1. rutile SnO₂, Mn_Sn, charge +1, spin 2, about C2v symmetry, nucleus: Sn with 6 O at 2.05 to 2.11 Å, 3.7 Å from the atom with the most spin, mean of 4 alike: HSE06 (remark: the isotropic part lacks core polarization) isotropic ¹¹⁹Sn hyperfine coupling a -13.2 MHz, axial ¹¹⁹Sn hyperfine coupling b (A∥ = a + 2b) -0.62 MHz